Computed values

When H at an interstitial site in low-density amorphous InGaZnO4, ρ = 5.53 g cm⁻³ is calculated with HSE (remark: a learned potential made the glass; not checked against measurements; the RPA puts such levels lower in energy; some of its traps are shallow in r2SCAN, and may ionise in a larger cell), the standard deviation of the (+1/-1) charge transition level over sites, after any downhill hop in each charge state is 0.19 eV.
When a single H substituting for one O in amorphous In–Y oxide of composition In:Y = 5:1 is calculated with r²SCAN (remark: a learned potential made the glass; not checked against measurements; the RPA puts such levels lower in energy; some of its traps are shallow in r2SCAN, and may ionise in a larger cell), the std. dev. of the charge-state transition level ε(+1/-1) over sites is 0.24 eV and the standard deviation of the (+1/-1) charge transition level over sites, after any downhill hop in each charge state is 0.23 eV.
We ran HSE on V_O in amorphous In-Ti-O (In:Ti = 5:1 at. ratio) (remark: a learned potential made the glass; not checked against measurements; the RPA puts such levels lower in energy; single trapped electrons weren't searched, and may be lower in hybrids; leaves out sites that trap nothing; some of its traps are shallow in r2SCAN, and may ionise in a larger cell) and found that its std. dev. of the charge-state transition level ε(+2/0) over sites is 0.35 eV, its standard deviation of the (+2/0) charge transition level over sites, after any downhill hop in each charge state is 0.32 eV and its standard deviation over sites of the +2/0 transition level, both charges at one site is 0.41 eV.
We ran r²SCAN on one Cl atom replacing one O atom in amorphous In-Ga-Zn oxide (In:Ga:Zn atomic ratio 1:4:1) (remark: a learned potential made the glass; not checked against measurements; some of its traps are shallow in r2SCAN, and may ionise in a larger cell) and found that its std. dev. of the charge-state transition level ε(+1/-1) over sites is 0.28 eV.
When an O vacancy in amorphous In-Ga-Mg oxide (In:Ga:Mg = 1:1:1) is calculated with HSE (remark: a learned potential made the glass; not checked against measurements; the RPA puts such levels lower in energy; at some sites another trap is over 1 eV lower), the std. dev. of the charge-state transition level ε(+2/0) over sites is 0.32 eV, the standard deviation of the (+2/0) charge transition level over sites, after any downhill hop in each charge state is 0.26 eV and the standard deviation over sites of the +2/0 transition level, both charges at one site is 0.38 eV.
When interstitial H in amorphous In-Al oxide (In:Al = 2:1) is calculated with HISS (remark: a learned potential made the glass; not checked against measurements), the site-to-site standard deviation of the charge transition level ε(+1/-1) with the -1 state restricted to the hydride is 0.19 eV.
We ran HISS on a single H substituting for one O in amorphous In–Hf oxide of composition In:Hf = 5:1 (remark: a learned potential made the glass; not checked against measurements; leaves out sites that trap nothing; some of its traps are shallow in r2SCAN, and may ionise in a larger cell) and found that its std. dev. of the charge-state transition level ε(+1/-1) over sites is 0.25 eV and its standard deviation of the (+1/-1) charge transition level over sites, after any downhill hop in each charge state is 0.36 eV.